Simulation summary

Crystal, Symmetry, Functional, Theoretical band-gap energy [eV]
NbBiO₃Cl₂, C2/m, HSE06+D3, 2.1
AuPS₄, C2, optB86b-vdW, 0.6
MgI₂, P3̄m1, DD-RSH-CAM with spin-orbit coupling, 2.4
pyrochlore Y₂Ge₂O₇, -, HSE06, 5.2